Calculated properties

| Crystal | Space group | System | Functional | Remark | E_vac − E_CBM [eV] |
|---|---|---|---|---|---|
| (11-20)-oriented rhombohedral MgPbF6 surface | R-3, rhombohedral | 13.3 Å thick | HSE12 | - | 5.99 |
| (100)-oriented tetragonal YScIn2N4 surface | I-4m2, tetragonal | 4.7 Å thick | DFT-r2SCAN | - | 2.76 |
| AsSe2 | - | neutral V_Se (next to 1 As) in a sheet, cell size N_atoms = 30 | r²SCAN+D3(BJ)-ATM | doubtful | 3.94 |
| (010)-oriented monoclinic Al5P2As2Sb surface | Cm, monoclinic | 6.0 Å thick | BEEF-vdW | - | 5.16 |
| (10-11)-oriented trigonal Sr2CN2F2 surface | P-3m1, trigonal | 9.6 Å thick | r²SCAN+SOC | - | 0.86 |
| (001)-oriented alpha-Mg2C3 surface | - | 5.6 Å thick | AM05 | - | 2.18 |
| (101)-oriented tetragonal Zn2SiO4 surface | I-42m, tetragonal | 12.1 Å thick | DFT (LDA) | - | 4.69 |
| PbSn4SeTe4 | I4/mmm | (100) surface, 8.8 Å film | DFT-r2SCAN | - | 3.93 |
| Mg2MnCl6 | - | S_Cl (next to 1 Mg and 2 Mn) in a sheet, 1 of 18 replaced | DFT-HSE06 | - | 6.20 |
| monoclinic TlCl2Br | Cm, monoclinic | free-standing 2D crystal, N = 2 layers | DFT (LDA) | doubtful | 5.62 |
| (010)-oriented monoclinic MgCd4Se2Te3 surface | Cm, monoclinic | 8.9 Å thick | DFT-PBEsol | - | 3.98 |
| (11-20)-oriented rhombohedral CrAlF6 surface | R-3, rhombohedral | 7.4 Å thick | DFT-r2SCAN | - | 6.18 |